compound	symmetry	system	functional	result
monoclinic AlIn$_{2}$GaTeSe$_{3}$	Cm, No. 8	-	PBE+D3(BJ)	volume 28.2 Å³/atom
(11$\bar{2}$0) trigonal ordered Al$_{0.5}$Ga$_{0.5}$N surface	P3m1, No. 156	4.8 Å thick film	HSE06@PBE	theoretical electronic band gap 2.72 eV